Computed values

Within r²SCAN+D4, 2H-Te<sub>2</sub>W [P6<sub>3</sub>/mmc] is found to have an elastic shear modulus of 30 GPa and a modulus of elasticity of 72 GPa. In the lab, Te2W (Pmn21) shows a Young's modulus of 149.1 GPa (monolayer).
Within r²SCAN+rVV10, BCuHg<sub>2</sub>S<sub>4</sub> [I-4] is found to have an elastic shear modulus of 29 GPa and a modulus of elasticity of 78 GPa.
AsNa<sub>2</sub>Te<sub>3</sub> [P2<sub>1</sub>/c] was studied in r²SCAN+rVV10, where its elastic shear modulus equals 5 GPa and its modulus of elasticity equals 14 GPa.
Within r²SCAN+rVV10, Cs<sub>2</sub>NaO<sub>4</sub>V [P2<sub>1</sub>/m] is found to have an elastic shear modulus of 18 GPa and a modulus of elasticity of 46 GPa.
InMg<sub>2</sub>N<sub>4</sub>Sb [Pmn2<sub>1</sub>] was studied in DFT (r2SCAN), where its elastic shear modulus equals 64 GPa and its modulus of elasticity equals 166 GPa.
Au<sub>4</sub>Ba<sub>3</sub>La [P4/mmm] was studied in DFT (r2SCAN), where its elastic shear modulus equals 16 GPa and its modulus of elasticity equals 44 GPa.
Al<sub>2</sub>CoY [Cmcm] was studied in DFT-PBEsol, where its elastic shear modulus equals 48 GPa and its modulus of elasticity equals 122 GPa.
Within r²SCAN+rVV10, Ag<sub>4</sub>BaTe<sub>3</sub> [Cmcm] is found to have an elastic shear modulus of 11 GPa and a modulus of elasticity of 30 GPa.
F<sub>7</sub>HK<sub>2</sub>Ti [P2<sub>1</sub>/m] was studied in r²SCAN+U+rVV10, where its elastic shear modulus equals 12 GPa and its modulus of elasticity equals 31 GPa.
MgPdSr [P2<sub>1</sub>/c] was studied in DFT (r2SCAN), where its elastic shear modulus equals 19 GPa and its modulus of elasticity equals 50 GPa.
Within r²SCAN+U, Mg<sub>30</sub>NiO<sub>32</sub>Y [P4/mmm] is found to have an elastic shear modulus of 117 GPa and a modulus of elasticity of 284 GPa.
As<sub>4</sub>BeMgPb<sub>2</sub> [I-4] was studied in r²SCAN+rVV10, where its elastic shear modulus equals 27 GPa and its modulus of elasticity equals 70 GPa.